Computed values

| compound | system | theory | remark | total detachment energy of 2 F to free atoms at unchanged charge state 0 [eV] | Eb relative to 2 free F atoms (positive if bound), EF at the CBM of a-InGaZnO₄ [eV] |
|---|---|---|---|---|---|
| V_O + 2 F near the a-Al₂O₃/a-InGaZnO₄ interface | within non-crystalline InGaZnO₄, 6.6 Å from interface no. 2 | HSE06 | one site in one model; includes a wider rearrangement of the stack; not checked against measurements | 8.85 | 8.85 |